gas-phase reaction SbH2(NEt2) → SbH + HNEt2 by transition-state theory on PBE0-D3(BJ) (remark: not checked against measurements; the products need a change of spin) => log10 of the high-pressure rate constant in s⁻¹ (200 °C) -4.0, log10 of the high-pressure rate constant in s⁻¹ (300 °C) -1.0, log10 of the high-pressure rate constant in s⁻¹ (400 °C) 1.1
AlCl* + H* → Al* + HCl* on Al/Sc-terminated Al3Sc(111) by RPBE//rev-vdW-DF2 (remark: only an estimate, as no saddle converged; the top lies below the separated reactants or products) => activation barrier from the separately adsorbed reactants 1.83 eV
F-terminated amorphous Al2O3 (7.2 F nm⁻²), C atom (bonded to 2 C and N) of intact adsorbed aniline, 0.90 nm⁻² coverage by HSE06 ΔSCF on r2SCAN+rVV10 geometries (remark: its lab check passed, but had no case like this; one small patch, and a learned potential made the glass; the surface is metastable, as it has a lower form; a bond of the surface opens) => core-level C 1s binding energy (from the vacuum level of the adsorbate-free surface, calibrated to one measured line) 292.32 eV
neutral complex [In(C2H6O7P2)(OH)(H2O)3] in water, octahedral, singlet, ligand bound by 2 phosphoryl O, protonated at alcohol O and phosphoryl O ×2; ligand, in any protonation state: 1-hydroxyethane-1,1-diphosphonate by ωB97M-V/SMD//B3LYP-D4 with no outer waters => Wiberg bond order from In to the ligand's phosphoryl O 0.36, Wiberg bond order from In to hydroxide 0.49, lowest Wiberg bond order from In to water 0.29, highest Wiberg bond order from In to water 0.30
porous OSG (SiCOH) network of composition Si27C18O45H54 with three Si atoms for every two methyl groups, one HF molecule by transition-state theory on rev-vdW-DF2 on r2SCAN+rVV10 geometries (remark: not checked against measurements; the glass is a bond-switching model; may hold only below about 10^4 Pa; uncertain by an order of magnitude or more; a real film may be far more permeable; in some cells the top is approximate, as no saddle converged, or a lower path may be missing, or one of the path's saddles is unconfirmed, so the barrier may be too low) => log10 of the permeability in mol/(m s Pa) (dilute gas, 25 °C, median over 5 cells) -11.1
exchange reaction SiH3N(CH3)2(g) + AlCl3(g) → SiH2ClN(CH3)2(g) + AlHCl2(g) by ωB97M-V//ωB97X-D3(BJ) (remark: not checked against measurements; the saddle lies below the separated products) => activation enthalpy at 298 K (from separated reactants, singlet path) 20.2 kJ/mol
Co (P63/mmc), cleavage through a sheet of S on Co sites in the (0001) plane, 4.78 S per nm² or 1 per 4 primitive cells of the plane, neutral cell, cut between atomic planes 1.98 Å apart by DFT-PBEsol => largest atomic magnetic moment (at a rigid opening of 0.25 Å) 1.69 μB, largest atomic magnetic moment (at a rigid opening of 0.45 Å) 1.71 μB, largest atomic magnetic moment (at a rigid opening of 0.5 Å) 1.72 μB, largest atomic magnetic moment (at a rigid opening of 0.65 Å) 1.73 μB, largest atomic magnetic moment (at a rigid opening of 0.9 Å) 1.75 μB, largest atomic magnetic moment (at a rigid opening of 1.4 Å) 1.76 μB
tetragonal (P42/nmc) HfO2 with La on 3.12% of the cation sites and Nb on 3.12% of the cation sites, stress-free, one quasi-random Hf30LaNbO64 cell by r2SCAN+rVV10 (remark: not checked against measurements; the tetragonal cell is distorted, and is tetragonal only on average) => mean optical permittivity 4.75
P-for-Si substitution at the (103)[010] symmetric tilt grain boundary in WSi2 with the C11b structure, one segregated atom for every 1.00 nm² of boundary by DFT-PBEsol (remark: not checked against measurements) => Rice-Wang change in the work of separation per solute atom (negative if embrittling) (solute left where the cleavage finds it) -0.65 eV
H2Se on Si(100)-(2×1) with each dimer atom capped by a single H, non-dissociative adsorption, θ = 0.85 nm⁻² by r2SCAN+rVV10 => shortest nonbonded distance from adsorbate Se to surface H 3.00 Å, largest change in Se-H bond length on adsorption 0.003 Å
amorphous Si3N4 with 4.3 NH2 and 4.3 NH per nm², (1,3-cyclohexadiene)(p-cymene)ruthenium adsorbed on a full inhibitor layer of acetylacetone (enol) (bound by Hacac + NH2* → C5H7O2* + NH3; 3.4 per nm²), less one molecule per cell,, 1.16 nm² cell by HSE06-D3(BJ)//r2SCAN+rVV10 (remark: not checked against measurements; crowded by its periodic images; one patch of a glass that a learned potential made; the slab has a lower form) => molecular adsorption energy (negative if bound) -0.82 eV
dried amorphous SiO2 surface exposing strained Si sites (free OH density 1.4 nm⁻²), reaction O-H* + B2H6 → O-B2H5* + H2, A = 1.45 nm², P = 10 Pa by transition-state theory on r2SCAN+rVV10 (remark: this method missed its lab check on sticking probabilities; one patch of a glass that a learned potential made; other bonds change too; the slab has a lower form; with estimated vibrations) => log10 of the net rate per site in s⁻¹, ignoring competing reactions (150 °C) -7.8, log10 of the net rate per site in s⁻¹, ignoring competing reactions (250 °C) -6.1, log10 of the net rate per site in s⁻¹, ignoring competing reactions (350 °C) -4.9, log10 of the net rate per site in s⁻¹, ignoring competing reactions (450 °C) -4.0
Ti/o-ZrO2/Ti stack in short circuit ((001)-oriented Pca2_1 film, (0001)-oriented metal), 8 cation monolayers, misfit taken up by straining the hcp Ti, atomically abrupt interfaces, no domain walls, polarization referred to the cubic fluorite structure by PBEsol on r2SCAN+rVV10 geometries (remark: not checked against measurements; the film became distorted at an interface) => out-of-plane electric field in the film (negative if it opposes the polarization) -0.3 MV/cm
fcc Ir(111)/Ir(111) interface with 12.1 × 10¹⁴ N atoms/cm² between the two sides, stacking from bottom to top, close-packed rows parallel, leads aligned by RPBE (remark: the same calculation in r2SCAN missed its lab check; an idealized interface) => work of separation (at the weakest cut) 1.18 J/m²
aqueous ZrF3-NHZr(OH)3, before any attack on the bond shown by the dash by B3LYP-D4/C-PCM => Zr-N distance (bond to the leaving group) 2.007 Å
wurtzite AlN (P63mc), Cl on N's site, charge +2, atom: N with 5 Al at 1.93 to 2.28 Å, 4.7 Å from the defect by r2SCAN ΔSCF (remark: such values missed their lab check) => core-level N 1s binding-energy shift (relative to the perfect crystal) 1.30 eV, initial-state part of the N 1s shift (relative to the perfect crystal) 1.44 eV, final-state (screening) part of the N 1s shift (relative to the perfect crystal) -0.14 eV
nitrogen diffusion from below toward the θ-CuAl2(001) surface with Al termination, nitrogen overlayer of 5.5 atoms/nm² (4 per cell), most loosely bound atom migrating from its most stable interstitial site in the top 2.15 Å to its most stable adsorption site, others left adsorbed by rev-vdW-DF2 (remark: not checked against measurements; a whole plane shifted sideways, so it may depend on the slab's size; the saddle leads to a state with a displaced host atom) => overall barrier (without zero-point energy) 1.00 eV, zero-point correction to the barrier -0.03 eV, rate prefactor (300 °C) 8.2e+12 s⁻¹
ferroelectric orthorhombic (Pca2_1) Hf0.5Zr0.5O2(001) sandwiched between short-circuited Si-terminated CoSi2(001) electrodes, 12 cation planes thick, ordered alloy, fluorite-type CoSi2 strained to fit the film, abrupt single-domain model, polarization counted from cubic fluorite, planes counted from the interface that the polarization points away from by r2SCAN+rVV10 (remark: not checked against measurements; the electrode is strained by up to 5.1%) => mean cation Bader charge in cation plane 7 2.67 e, mean cation Bader charge in cation plane 8 2.67 e, mean cation Bader charge in cation plane 9 2.67 e, mean cation Bader charge in cation plane 10 2.67 e, mean cation Bader charge in cation plane 11 2.66 e, mean cation Bader charge in cation plane 12 2.30 e
surface reaction CH3F_ads → CH3_ads + F_ads on single-crystal Rh(211) by harmonic transition-state theory on optB88-vdW//rev-vdW-DF2 (remark: the same calculation in rev-vdW-DF2 missed its lab check on barriers) => log10 of the forward rate constant in s⁻¹ (200 °C) 1.8, log10 of the forward rate constant in s⁻¹ (300 °C) 3.4, log10 of the forward rate constant in s⁻¹ (400 °C) 4.6, log10 of the backward rate constant in s⁻¹ (300 °C, per site at unit coverages) -5.7, log10 of the reaction probability per collision from the gas (300 °C) -7.7
indium gallium oxide (amorphous, 1 In per 2 Ga), O atom (neighbours Ga at 1.83 Å (which has 4 O), Ga at 1.89 Å (4 O), Ga at 1.97 Å (5 O); 2.29 Å from the defect) at an O vacancy holding one H (charge +1; as H on metal; the missing O was bonded to 4 Ga; nearest metals Ga at 1.8 Å, Ga at 2.0 Å, Ga at 2.2 Å, Ga at 2.2 Å and Ga at 3.3 Å) by r2SCAN ΔSCF (remark: not checked against measurements; a learned potential made the glass; without the cell's charged background, about 0.2 eV higher per unit of positive charge) => core-level O 1s binding-energy shift (relative to its element's mean in the defect-free film) 0.53 eV
oxygen vacancy in amorphous InGaZnO4 (cooling rate 3 K/ps), average for O sites with 3 Ga nearest neighbors by DFT-r2SCAN (remark: a learned potential made the glass; not checked against measurements) => energy relative to the average O site (charge +2) 0.35 eV
InP(110) clean surface, reaction CBr4(g) → CBr3* + Br* (dissociative adsorption; CBr3 goes to the P atom and Br to the In atom) at two top atoms that surface each other across a trough (bare In and bare P), surface cell area 1.47 nm² by HSE06-D3(BJ)//r2SCAN+rVV10 (remark: not checked against measurements; other bonds change too) => reaction energy (from the separated reactants to the product) -2.23 eV
gaseous Al(iBu), name: isobutylaluminium by ωB97M-V//ωB97X-D3(BJ) => change in the cation's energy on relaxing from the neutral's geometry -0.17 eV
gas-phase reaction Zr(NMe2)3(NEt2) → ZrH(NMe2)3 + EtN=CHMe by PBE0-D3(BJ) (remark: not checked against measurements) => reaction enthalpy at 298 K 179.2 kJ/mol, reaction entropy at 298 K and 1 bar 183 J/(mol K)
dissociative ionization of gaseous C6F14 into CF3CFCF2CF2CF2CF3 + F⁺ + 2 e⁻ by electron impact, parent molecule: perfluorohexane by B2GP-PLYP-D3(BJ)//ωB97X-D3(BJ) (remark: this method's mean absolute error is over its lab check's limit) => thermochemical threshold energy at 0 K 22.15 eV
gaseous TeF3, name: tellurium trifluoride by r2SCAN-D4//ωB97X-D3(BJ) (remark: not checked against measurements) => vertical ionization energy 10.47 eV, adiabatic ionization energy 8.52 eV, vertical electron affinity 2.48 eV, anion vertical detachment energy 2.98 eV
Si–N bond cleavage in the silicon oxynitride cluster model Si(OSiH3)2(NH2)-NHSiH3 by H3PO4 in aqueous solution, 3 added explicit waters, c(etchant) = 1 mol/L, along the associative path by PBE0-D3(BJ)/SMD//B3LYP-D4 (remark: this method missed its lab check; probably overstates the barrier, as another protonated group would leave first; ωB97M-V's Si-N barriers are far below those from measured etch rates) => Gibbs energy barrier at 25 °C (largest rise from the reactants or any minimum reached first) 23.9 kJ/mol, log10 of the Eyring rate per bond in s⁻¹ (25 °C, 1 mol/L of etchant) 8.6
gas-phase reaction BrF3 → BrF2 + F by r2SCAN-D4//PBE0-D3(BJ) (remark: not checked against measurements) => bond dissociation enthalpy at 298 K 233.5 kJ/mol
the reactant complex of the gas-phase oxidative addition MoCl4 + SiH4 → MoH(SiH3)Cl4, triplet by r2SCAN-D4//ωB97X-D3(BJ) (remark: not checked against measurements) => enthalpy at 298 K relative to the separated reactants -6.0 kJ/mol
the aqueous cleavage of the Si-O bond of Si(OCH3)2(CH2OC(O)(C(CH3)(=CH2)))-OCH3 by acid hydrolysis with H3O⁺, 3 further explicit waters, etchant at 1 mol/L, associative path by PBE0-D3(BJ)/SMD//B3LYP-D4 (remark: this method missed its lab check; the change with temperature is unreliable; probably too high, as the hydronium must stay beside the bond) => log10 of the Eyring rate per bond in s⁻¹ (80 °C, 1 mol/L of etchant) 1.3, log10 of the Eyring rate per bond in s⁻¹ (160 °C, 1 mol/L of etchant) 1.7
cubic AlRu (Pm-3m), Co diffusion via vacancies, on the Al sublattice, in a pair with one Al vacancy by DFT-r2SCAN => Bader charge of Co (in the lowest state) 0.29 e, magnetic moment of Co (in the lowest state) 2.12 μB, relaxation volume (in the lowest state) -2.3 Å³, shortest Co-Ru distance (in the lowest state) 2.53 Å, shortest Co-Al distance (in the lowest state) 2.93 Å
one Na atom on suspended single-layer 1T-PtSe2 with a closest-spaced pair of V_Se, one per face by HSE06+rVV10 on r2SCAN+rVV10 geometries (remark: the same calculation in r2SCAN+rVV10 missed its lab check) => binding energy (at its deepest site, against the free atom, positive if bound) 2.83 eV, energy relative to the free atom (at the transition state for passing through) -1.18 eV, energy relative to an adatom on the pristine sheet (at its deepest site) -1.22 eV, energy relative to an adatom on the pristine sheet (at the transition state for passing through) 0.43 eV